Calculated properties

At the r2SCAN level, orthorhombic TbPtGa (Pnma, orthorhombic) shows a maximum ρλ over the transport axes of 22.8 ×10⁻¹⁶ Ω m².
At the r2SCAN level, tetragonal Ba2PdAu4Ga3 (P-4m2, tetragonal) shows a maximum ρλ over the transport axes of 30.1 ×10⁻¹⁶ Ω m².
According to r2SCAN, rhombohedral AgAl6 (R-3, rhombohedral) has a maximum ρλ over the transport axes of 8.25 ×10⁻¹⁶ Ω m².
According to r2SCAN, CaCoZn2Ga (P4/mmm) has a maximum ρλ over the transport axes of 34.0 ×10⁻¹⁶ Ω m².
According to r2SCAN, orthorhombic ScCuSi (Pnma, orthorhombic) has a maximum ρλ over the transport axes of 56.6 ×10⁻¹⁶ Ω m².
According to r²SCAN+rVV10, monoclinic Tl2Mn3Te6 (C2/m, monoclinic) has a maximum ρλ over the transport axes of 35.4 ×10⁻¹⁶ Ω m² and a charge-current spin polarization Pj of 79 %.
At the r2SCAN level, hcp Tm (P63/mmc) shows a maximum ρλ over the transport axes of 19.5 ×10⁻¹⁶ Ω m² and a charge-current spin polarization Pj of 3 %.
According to r2SCAN, triclinic SrWO2N (P1, triclinic) has a maximum ρλ over the transport axes of 65.7 ×10⁻¹⁶ Ω m².
At the r2SCAN level, tetragonal La2Ag2Sn (P4/mbm, tetragonal) shows a maximum ρλ over the transport axes of 25.0 ×10⁻¹⁶ Ω m².
According to r2SCAN, rhombohedral HfTi6Sn4 (R-3m, rhombohedral) has a maximum ρλ over the transport axes of 93.0 ×10⁻¹⁶ Ω m².
At the r2SCAN level, La5Ir6In11 (Cmmm) shows a maximum ρλ over the transport axes of 109 ×10⁻¹⁶ Ω m².
At the r2SCAN level, Pt12Zn3Ga (P4/mmm) shows a maximum ρλ over the transport axes of 11.6 ×10⁻¹⁶ Ω m².
At the r2SCAN level, LaCF (C2/m) shows a maximum ρλ over the transport axes of 248 ×10⁻¹⁶ Ω m².
According to r2SCAN, orthorhombic Y2CuZn5 (Cmcm, orthorhombic) has a maximum ρλ over the transport axes of 30.3 ×10⁻¹⁶ Ω m².
According to r2SCAN, tetragonal SrPd2GeSi (P4/nmm, tetragonal) has a maximum ρλ over the transport axes of 36.8 ×10⁻¹⁶ Ω m².
At the r2SCAN level, monoclinic ScCrMnC2 (C2/m, monoclinic) shows a maximum ρλ over the transport axes of 94.0 ×10⁻¹⁶ Ω m².
At the r2SCAN level, rhombohedral Sc3Ir4Zn (R-3m, rhombohedral) shows a maximum ρλ over the transport axes of 12.2 ×10⁻¹⁶ Ω m².
At the r2SCAN level, monoclinic Y3Pd7Si4 (C2/m, monoclinic) shows a maximum ρλ over the transport axes of 35.5 ×10⁻¹⁶ Ω m².
According to r2SCAN, hexagonal Lu2Zn17 (P6_3/mmc, hexagonal) has a maximum ρλ over the transport axes of 20.4 ×10⁻¹⁶ Ω m².
According to r2SCAN, Mo2NiRh9 (P-1) has a maximum ρλ over the transport axes of 15.4 ×10⁻¹⁶ Ω m².
At the r2SCAN level, hexagonal Cr4ZnGaN2 (P-6m2, hexagonal) shows a maximum ρλ over the transport axes of 53.0 ×10⁻¹⁶ Ω m².
According to r2SCAN, Ba8IrPt2In (P2/m) has a maximum ρλ over the transport axes of 76.8 ×10⁻¹⁶ Ω m² and a charge-current spin polarization Pj of -6 %.
At the r2SCAN level, orthorhombic Mg2NiRhP2 (Ibam, orthorhombic) shows a maximum ρλ over the transport axes of 29.0 ×10⁻¹⁶ Ω m².
According to r2SCAN, MgIr2In4 (R-3m) has a maximum ρλ over the transport axes of 20.0 ×10⁻¹⁶ Ω m².